Calculations on polar Pca2₁ HfO2 containing Y on 6.25% of cation sites together with compensating O-site vacancies on 1.56% of O sites ((111) film, equibiaxial strain -2%, one SQS realization, cell contents Hf30Y2O63) with r2SCAN+rVV10 yield a density (ρ) of 10.359 g cm⁻³ and an effective polar phonon frequency of 318 cm-1.